orthorhombic Cu2S [Pnma, #62]; r2SCAN meta-GGA; 44 component of the elastic stiffness tensor in Voigt notation 21.0 GPa; 55 component of the elastic stiffness tensor in Voigt notation 16.1 GPa; 66 component of the elastic stiffness tensor in Voigt notation 7.7 GPa
tetragonal Zn4Pt4Pd5 [I4/m, #87]; r2SCAN meta-GGA; 11 component of the elastic stiffness tensor in Voigt notation 226 GPa; 12 component of the elastic stiffness tensor in Voigt notation 167 GPa; 13 component of the elastic stiffness tensor in Voigt notation 171 GPa; 33 component of the elastic stiffness tensor in Voigt notation 232 GPa; 44 component of the elastic stiffness tensor in Voigt notation 79.9 GPa; 66 component of the elastic stiffness tensor in Voigt notation 66.3 GPa
monoclinic Ga2SeS2 [Cc, #9]; r2SCAN meta-GGA; 44 component of the elastic stiffness tensor in Voigt notation 24.2 GPa; 55 component of the elastic stiffness tensor in Voigt notation 24.6 GPa; 66 component of the elastic stiffness tensor in Voigt notation 21.2 GPa; 15 component of the elastic stiffness tensor in Voigt notation -3.5 GPa; 25 component of the elastic stiffness tensor in Voigt notation -0.3 GPa; 35 component of the elastic stiffness tensor in Voigt notation -5.0 GPa
rhombohedral TiCr2MnSe6 [R3, #146]; r2SCAN meta-GGA; 11 component of the elastic stiffness tensor in Voigt notation 122 GPa; 12 component of the elastic stiffness tensor in Voigt notation 49.5 GPa; 13 component of the elastic stiffness tensor in Voigt notation 55.5 GPa; 33 component of the elastic stiffness tensor in Voigt notation 119 GPa; 44 component of the elastic stiffness tensor in Voigt notation 41.2 GPa; 14 component of the elastic stiffness tensor in Voigt notation -8.3 GPa
triclinic RhCoBaO6 [P1, #1]; r2SCAN+U; 11 component of the elastic stiffness tensor in Voigt notation 184 GPa; 12 component of the elastic stiffness tensor in Voigt notation 95.9 GPa; 13 component of the elastic stiffness tensor in Voigt notation 61.2 GPa; 22 component of the elastic stiffness tensor in Voigt notation 191 GPa; 23 component of the elastic stiffness tensor in Voigt notation 65.0 GPa; 33 component of the elastic stiffness tensor in Voigt notation 128 GPa
monoclinic Y3Se4 [C2/m, #12]; r2SCAN+rVV10; 44 component of the elastic stiffness tensor in Voigt notation 31.3 GPa; 55 component of the elastic stiffness tensor in Voigt notation 36.3 GPa; 66 component of the elastic stiffness tensor in Voigt notation 48.1 GPa; 15 component of the elastic stiffness tensor in Voigt notation 3.5 GPa; 25 component of the elastic stiffness tensor in Voigt notation -7.5 GPa; 35 component of the elastic stiffness tensor in Voigt notation 23.8 GPa
La4SnBi2Se [P2/m]; r2SCAN+rVV10; 11 component of the elastic stiffness tensor in Voigt notation 95.3 GPa; 12 component of the elastic stiffness tensor in Voigt notation 29.7 GPa; 13 component of the elastic stiffness tensor in Voigt notation 40.8 GPa; 22 component of the elastic stiffness tensor in Voigt notation 91.4 GPa; 23 component of the elastic stiffness tensor in Voigt notation 43.1 GPa; 33 component of the elastic stiffness tensor in Voigt notation 81.6 GPa
Mg7Mn5O12 [P3m1]; r2SCAN+U; 11 component of the elastic stiffness tensor in Voigt notation 301 GPa; 12 component of the elastic stiffness tensor in Voigt notation 91.9 GPa; 13 component of the elastic stiffness tensor in Voigt notation 87.7 GPa; 33 component of the elastic stiffness tensor in Voigt notation 333 GPa; 44 component of the elastic stiffness tensor in Voigt notation 89.2 GPa; 14 component of the elastic stiffness tensor in Voigt notation -14.9 GPa
C20H24N2O10 [P-1]; r2SCAN+rVV10; 44 component of the elastic stiffness tensor in Voigt notation 9.9 GPa; 55 component of the elastic stiffness tensor in Voigt notation 13.1 GPa; 66 component of the elastic stiffness tensor in Voigt notation 23.2 GPa; 14 component of the elastic stiffness tensor in Voigt notation -4.3 GPa; 15 component of the elastic stiffness tensor in Voigt notation -6.5 GPa; 16 component of the elastic stiffness tensor in Voigt notation 25.2 GPa
triclinic K2Cd(SeO4)2·2H2O [P-1, #2]; r2SCAN meta-GGA; 44 component of the elastic stiffness tensor in Voigt notation 11.7 GPa; 55 component of the elastic stiffness tensor in Voigt notation 23.4 GPa; 66 component of the elastic stiffness tensor in Voigt notation 12.7 GPa; 14 component of the elastic stiffness tensor in Voigt notation 4.6 GPa; 15 component of the elastic stiffness tensor in Voigt notation 0.8 GPa; 16 component of the elastic stiffness tensor in Voigt notation -6.3 GPa
NiAu4Sn10 [R-3m]; r2SCAN meta-GGA (remark: elastically unstable); 11 component of the elastic stiffness tensor in Voigt notation 94.1 GPa; 12 component of the elastic stiffness tensor in Voigt notation 70.0 GPa; 13 component of the elastic stiffness tensor in Voigt notation 66.9 GPa; 33 component of the elastic stiffness tensor in Voigt notation 96.3 GPa; 44 component of the elastic stiffness tensor in Voigt notation 6.7 GPa; 14 component of the elastic stiffness tensor in Voigt notation 11.2 GPa
orthorhombic Sn4RuNiCa2 [Amm2, #38]; r2SCAN meta-GGA; 44 component of the elastic stiffness tensor in Voigt notation 39.1 GPa; 55 component of the elastic stiffness tensor in Voigt notation 43.4 GPa; 66 component of the elastic stiffness tensor in Voigt notation 69.0 GPa
monoclinic Nb2Ta2Ti3 [C2/m, #12]; r2SCAN meta-GGA; 44 component of the elastic stiffness tensor in Voigt notation 57.0 GPa; 55 component of the elastic stiffness tensor in Voigt notation 41.0 GPa; 66 component of the elastic stiffness tensor in Voigt notation 47.8 GPa; 15 component of the elastic stiffness tensor in Voigt notation -1.8 GPa; 25 component of the elastic stiffness tensor in Voigt notation 0.7 GPa; 35 component of the elastic stiffness tensor in Voigt notation 2.7 GPa
orthorhombic NiLa2P [Cmcm, #63]; r2SCAN+rVV10; 11 component of the elastic stiffness tensor in Voigt notation 110 GPa; 12 component of the elastic stiffness tensor in Voigt notation 26.0 GPa; 13 component of the elastic stiffness tensor in Voigt notation 54.9 GPa; 22 component of the elastic stiffness tensor in Voigt notation 88.0 GPa; 23 component of the elastic stiffness tensor in Voigt notation 34.9 GPa; 33 component of the elastic stiffness tensor in Voigt notation 105 GPa
monoclinic Ag2GeS3 [P2_1/c, #14]; r2SCAN meta-GGA; 11 component of the elastic stiffness tensor in Voigt notation 53.8 GPa; 12 component of the elastic stiffness tensor in Voigt notation 33.7 GPa; 13 component of the elastic stiffness tensor in Voigt notation 29.6 GPa; 22 component of the elastic stiffness tensor in Voigt notation 63.5 GPa; 23 component of the elastic stiffness tensor in Voigt notation 31.3 GPa; 33 component of the elastic stiffness tensor in Voigt notation 51.5 GPa
triclinic VNb4MgO12 [P1, #1]; r2SCAN+U; 44 component of the elastic stiffness tensor in Voigt notation 46.9 GPa; 55 component of the elastic stiffness tensor in Voigt notation 52.4 GPa; 66 component of the elastic stiffness tensor in Voigt notation 80.2 GPa; 14 component of the elastic stiffness tensor in Voigt notation 16.8 GPa; 15 component of the elastic stiffness tensor in Voigt notation 1.3 GPa; 16 component of the elastic stiffness tensor in Voigt notation -1.6 GPa
triclinic CoGd6Cl10 [P-1, #2]; r2SCAN+rVV10; 24 component of the elastic stiffness tensor in Voigt notation -4.4 GPa; 25 component of the elastic stiffness tensor in Voigt notation -2.8 GPa; 26 component of the elastic stiffness tensor in Voigt notation -9.9 GPa; 34 component of the elastic stiffness tensor in Voigt notation -7.9 GPa; 35 component of the elastic stiffness tensor in Voigt notation -9.7 GPa; 36 component of the elastic stiffness tensor in Voigt notation 6.4 GPa
monoclinic Ti6As2O [C2/m, #12]; r2SCAN meta-GGA; 11 component of the elastic stiffness tensor in Voigt notation 249 GPa; 12 component of the elastic stiffness tensor in Voigt notation 107 GPa; 13 component of the elastic stiffness tensor in Voigt notation 107 GPa; 22 component of the elastic stiffness tensor in Voigt notation 234 GPa; 23 component of the elastic stiffness tensor in Voigt notation 123 GPa; 33 component of the elastic stiffness tensor in Voigt notation 269 GPa
monoclinic BiKP2S7 [P2_1/c, #14]; r2SCAN+rVV10; 44 component of the elastic stiffness tensor in Voigt notation 15.7 GPa; 55 component of the elastic stiffness tensor in Voigt notation 14.1 GPa; 66 component of the elastic stiffness tensor in Voigt notation 7.9 GPa; 15 component of the elastic stiffness tensor in Voigt notation -2.7 GPa; 25 component of the elastic stiffness tensor in Voigt notation 3.6 GPa; 35 component of the elastic stiffness tensor in Voigt notation 2.8 GPa
Ca2Au7Al3 [P2/m]; r2SCAN meta-GGA; 11 component of the elastic stiffness tensor in Voigt notation 126 GPa; 12 component of the elastic stiffness tensor in Voigt notation 85.7 GPa; 13 component of the elastic stiffness tensor in Voigt notation 71.9 GPa; 22 component of the elastic stiffness tensor in Voigt notation 192 GPa; 23 component of the elastic stiffness tensor in Voigt notation 78.5 GPa; 33 component of the elastic stiffness tensor in Voigt notation 148 GPa
trigonal Pd2Rh2Ru [P-3m1, #164]; r2SCAN meta-GGA; 11 component of the elastic stiffness tensor in Voigt notation 440 GPa; 12 component of the elastic stiffness tensor in Voigt notation 179 GPa; 13 component of the elastic stiffness tensor in Voigt notation 133 GPa; 33 component of the elastic stiffness tensor in Voigt notation 411 GPa; 44 component of the elastic stiffness tensor in Voigt notation 58.6 GPa; 14 component of the elastic stiffness tensor in Voigt notation -4.1 GPa
Na2NpHfN4 [P2/m]; r2SCAN meta-GGA; 44 component of the elastic stiffness tensor in Voigt notation 34.2 GPa; 55 component of the elastic stiffness tensor in Voigt notation 37.8 GPa; 66 component of the elastic stiffness tensor in Voigt notation 80.3 GPa; 15 component of the elastic stiffness tensor in Voigt notation 2.5 GPa; 25 component of the elastic stiffness tensor in Voigt notation -8.5 GPa; 35 component of the elastic stiffness tensor in Voigt notation -3.2 GPa
triclinic C8H10KNO6S [P-1, #2]; r2SCAN+rVV10; 45 component of the elastic stiffness tensor in Voigt notation -0.1 GPa; 46 component of the elastic stiffness tensor in Voigt notation -1.0 GPa; 56 component of the elastic stiffness tensor in Voigt notation 1.1 GPa
triclinic V4GaCu3O14 [P1, #1]; r2SCAN+U; 44 component of the elastic stiffness tensor in Voigt notation 43.4 GPa; 55 component of the elastic stiffness tensor in Voigt notation 44.0 GPa; 66 component of the elastic stiffness tensor in Voigt notation 32.9 GPa; 14 component of the elastic stiffness tensor in Voigt notation -3.0 GPa; 15 component of the elastic stiffness tensor in Voigt notation -7.1 GPa; 16 component of the elastic stiffness tensor in Voigt notation -28.7 GPa
triclinic ordered Hf0.75Zr0.25O2 [P1, #1]; r2SCAN meta-GGA; 44 component of the elastic stiffness tensor in Voigt notation 91.1 GPa; 55 component of the elastic stiffness tensor in Voigt notation 133 GPa; 66 component of the elastic stiffness tensor in Voigt notation 94.1 GPa; 14 component of the elastic stiffness tensor in Voigt notation 1.3 GPa; 15 component of the elastic stiffness tensor in Voigt notation 2.1 GPa; 16 component of the elastic stiffness tensor in Voigt notation 2.7 GPa
tetragonal Ni4HfSc3 [I4/mmm, #139]; r2SCAN meta-GGA; 11 component of the elastic stiffness tensor in Voigt notation 196 GPa; 12 component of the elastic stiffness tensor in Voigt notation 92.0 GPa; 13 component of the elastic stiffness tensor in Voigt notation 90.9 GPa; 33 component of the elastic stiffness tensor in Voigt notation 195 GPa; 44 component of the elastic stiffness tensor in Voigt notation 51.2 GPa; 66 component of the elastic stiffness tensor in Voigt notation 50.2 GPa
monoclinic La6Ge2SbTe3 [C2/m, #12]; r2SCAN+rVV10; 44 component of the elastic stiffness tensor in Voigt notation 60.9 GPa; 55 component of the elastic stiffness tensor in Voigt notation 28.8 GPa; 66 component of the elastic stiffness tensor in Voigt notation 23.7 GPa; 15 component of the elastic stiffness tensor in Voigt notation 17.4 GPa; 25 component of the elastic stiffness tensor in Voigt notation -8.7 GPa; 35 component of the elastic stiffness tensor in Voigt notation -6.5 GPa
orthorhombic Ga2AuY [Cmcm, #63]; r2SCAN meta-GGA; 11 component of the elastic stiffness tensor in Voigt notation 178 GPa; 12 component of the elastic stiffness tensor in Voigt notation 64.5 GPa; 13 component of the elastic stiffness tensor in Voigt notation 82.3 GPa; 22 component of the elastic stiffness tensor in Voigt notation 193 GPa; 23 component of the elastic stiffness tensor in Voigt notation 44.1 GPa; 33 component of the elastic stiffness tensor in Voigt notation 154 GPa
tetragonal Ga8CoHo2 [P4/mmm, #123]; r2SCAN meta-GGA; 11 component of the elastic stiffness tensor in Voigt notation 171 GPa; 12 component of the elastic stiffness tensor in Voigt notation 44.9 GPa; 13 component of the elastic stiffness tensor in Voigt notation 48.3 GPa; 33 component of the elastic stiffness tensor in Voigt notation 168 GPa; 44 component of the elastic stiffness tensor in Voigt notation 49.2 GPa; 66 component of the elastic stiffness tensor in Voigt notation 48.6 GPa
MgCo6AsP3 [P-6m2]; r2SCAN meta-GGA; 11 component of the elastic stiffness tensor in Voigt notation 343 GPa; 12 component of the elastic stiffness tensor in Voigt notation 125 GPa; 13 component of the elastic stiffness tensor in Voigt notation 137 GPa; 33 component of the elastic stiffness tensor in Voigt notation 286 GPa; 44 component of the elastic stiffness tensor in Voigt notation 80.4 GPa
orthorhombic In2CuMg [Cmcm, #63]; r2SCAN meta-GGA; 44 component of the elastic stiffness tensor in Voigt notation 32.3 GPa; 55 component of the elastic stiffness tensor in Voigt notation 45.0 GPa; 66 component of the elastic stiffness tensor in Voigt notation 14.1 GPa
Nb3IrPt2 [P4/mmm]; r2SCAN meta-GGA; 11 component of the elastic stiffness tensor in Voigt notation 464 GPa; 12 component of the elastic stiffness tensor in Voigt notation 121 GPa; 13 component of the elastic stiffness tensor in Voigt notation 168 GPa; 33 component of the elastic stiffness tensor in Voigt notation 460 GPa; 44 component of the elastic stiffness tensor in Voigt notation 148 GPa; 66 component of the elastic stiffness tensor in Voigt notation 49.6 GPa